First-principles data

aqueous conversion of [MoO2(C6H5O2)(OH)(H2O)] (distorted octahedral, singlet, ligand bound by 1 phenolic O and 1 phenolic OH, protonated at coordinated phenolic O) to [MoO2(C6H5O2)(OH)] (trigonal bipyramidal, singlet, ligand bound by 1 phenolic O and 1 phenolic OH, protonated at coordinated phenolic O), balanced by liquid water; ligand, in any protonation state: catecholate by LC-ωPBE-D3(BJ)/SMD//B3LYP-D4 with no outer waters (remark: not checked against measurements) -> standard Gibbs energy change at 25 °C 1.8 kJ/mol
ZnInGaO4 (R3m, No. 160), Pb replacing In by HSE06 -> distance from the Pb atom to its nearest neighbour, O (charge +1) 2.17 Å, displacement of the Pb atom from the lattice site (charge +1) 0.01 Å, distance from the Pb atom to its nearest neighbour, O (charge -1) 2.41 Å, displacement of the Pb atom from the lattice site (charge -1) 0.22 Å